DFT results

With PET-OMat-S (machine-learned potential), we obtain for Ga2AlPSb2 (space group P3m1) (-1% biaxial strain in the (10-10) plane) a strain-induced change in total energy of 1.885 meV per atom and a ⟨σ∥⟩ (tension positive) of -1.117 GPa.
Calculations on BC8 elemental silicon (biaxially strained by -1% in the (111) plane) with vdW-DF2 yield a strain-induced change in total energy of 2.139 meV per atom and a ⟨σ∥⟩ (tension positive) of -1.728 GPa.
With SevenNet-l3i5 (machine-learned potential), we obtain for Pt5GaP (space group P4/mmm) (uniaxial strain ε = -3% along [110]) a strain-induced change in total energy of 9.476 meV per atom and a longitudinal stress in uniaxial tension (+) or compression (−) of -7.008 GPa.
Calculations on o-hafnium dioxide (space group Pca2_1) (uniaxial strain ε = +0.5% along [100]) with optPBE-vdW yield a strain-induced change in total energy of 0.224 meV per atom and a longitudinal stress in uniaxial tension (+) or compression (−) of 1.509 GPa.
Calculations on bromellite (beryllia) (under +3.6% shear between [0001] and [1-100]) with GGA-PBEsol yield a strain-induced change in total energy of 3.818 meV per atom and a shearing stress of 4.919 GPa.
Calculations on FePtNi (space group I4mm) (+2.4% biaxial strain in the (110) plane) with PET-OMat-S (machine-learned potential) yield a strain-induced change in total energy of 9.502 meV per atom and a ⟨σ∥⟩ (tension positive) of 4.694 GPa.
With MACE-MPA-0+D3(BJ) (machine-learned potential), we obtain for Ga3PAs2 (space group P3m1) (+1% uniaxial strain along [0001]) a strain-induced change in total energy of 0.862 meV per atom and a longitudinal stress in uniaxial tension (+) or compression (−) of 1.259 GPa.
Calculations on Heusler ScPd2Sn (uniaxial strain ε = +1% along [001]) with CHGNet 0.3.0 (machine-learned potential) yield a strain-induced change in total energy of -0.032 meV per atom and a longitudinal stress in uniaxial tension (+) or compression (−) of -0.066 GPa.
Calculations on BaSr2ZrAl2O9 (space group P-3m1) (biaxially strained by -1% in the (0001) plane) with PET-OMat-S (machine-learned potential) yield a strain-induced change in total energy of 2.135 meV per atom and a ⟨σ∥⟩ (tension positive) of -2.721 GPa.
With MACE-MPA-0 (machine-learned potential), we obtain for AlB2-type zirconium boride (under +2.25% shear between [11-20] and [1-100]) a strain-induced change in total energy of 3.865 meV per atom and a shearing stress of 5.272 GPa.
With r²SCAN+D3(BJ), we obtain for SnPt2S4Se2 (space group P3m1) (uniaxial strain ε = +1.5% along [1-100]) a strain-induced change in total energy of 2.082 meV per atom and a longitudinal stress in uniaxial tension (+) or compression (−) of 2.145 GPa.
Calculations on cadmoselite (cadmium(II) selenide) (biaxially strained by +1% in the (10-10) plane) with BEEF-vdW yield a strain-induced change in total energy of 0.874 meV per atom and a ⟨σ∥⟩ (tension positive) of 0.595 GPa.
With EAM (force field), we obtain for Au3Ag2 (space group C2/m) (biaxially strained by -2.4% in the (001) plane) a strain-induced change in total energy of 8.243 meV per atom and a ⟨σ∥⟩ (tension positive) of -3.408 GPa.
Calculations on ZnHgTi2O6 (space group R3) (+2.4% [0001] uniaxial strain, lateral dimensions fixed) with PET-OMAD-S (machine-learned potential) yield a strain-induced change in total energy of 3.754 meV per atom and a longitudinal stress in uniaxial tension (+) or compression (−) of 4.470 GPa.
Calculations on magnesium carbodiimide (space group R-3m) (uniaxial strain ε = +2% along [0001]) with PET-MAD-S 1.6 (machine-learned potential) yield a strain-induced change in total energy of 4.393 meV per atom and a longitudinal stress in uniaxial tension (+) or compression (−) of 6.596 GPa.
Calculations on HgTe (space group F-43m) (-2.4% biaxial strain in the (001) plane) with r2SCAN meta-GGA yield a strain-induced change in total energy of 4.917 meV per atom and a ⟨σ∥⟩ (tension positive) of -0.951 GPa.
With CHGNet 0.3.0 (machine-learned potential), we obtain for Mg2LaHgP3 (space group P6_3/mmc) (uniaxial strain ε = +2.4% along [11-20]) a strain-induced change in total energy of 1.932 meV per atom and a longitudinal stress in uniaxial tension (+) or compression (−) of 1.017 GPa.
With GGA-PBEsol, we obtain for 2H delafossite YCuO2 (biaxially strained by +1.6% in the (10-10) plane) a strain-induced change in total energy of 5.860 meV per atom and a ⟨σ∥⟩ (tension positive) of 3.998 GPa.
With r²SCAN+D3(BJ), we obtain for ordered In0.5Ga0.5Te (space group P3m1) (biaxially strained by -2.4% in the (0001) plane) a strain-induced change in total energy of 9.890 meV per atom and a ⟨σ∥⟩ (tension positive) of -2.076 GPa.
Calculations on ordered Ga0.5Al0.5N (space group R3m) (uniaxial strain ε = +1% along [11-20]) with PET-OMat-S (machine-learned potential) yield a strain-induced change in total energy of 1.080 meV per atom and a longitudinal stress in uniaxial tension (+) or compression (−) of 2.992 GPa.
With PET-OMat-S (machine-learned potential), we obtain for InNiF6 (space group R-3) (uniaxial strain ε = +1.5% along [0001]) a strain-induced change in total energy of 0.528 meV per atom and a longitudinal stress in uniaxial tension (+) or compression (−) of 0.859 GPa.
With vdW-DF, we obtain for LaAuSn (space group P6_3mc) (+2% biaxial strain parallel to (0001), zero out-of-plane strain) a strain-induced change in total energy of 11.26 meV per atom and a ⟨σ∥⟩ (tension positive) of 2.890 GPa.
Calculations on indium gallium zinc oxide (space group R3m) (uniaxial strain ε = -1.5% along [11-20]) with GGA-PBEsol yield a strain-induced change in total energy of 1.328 meV per atom and a longitudinal stress in uniaxial tension (+) or compression (−) of -2.422 GPa.
Calculations on Mg4ZnS3Se2 (space group R3m) (biaxially strained by -1% in the (0001) plane) with vdW-DF-cx yield a strain-induced change in total energy of 1.379 meV per atom and a ⟨σ∥⟩ (tension positive) of -0.988 GPa.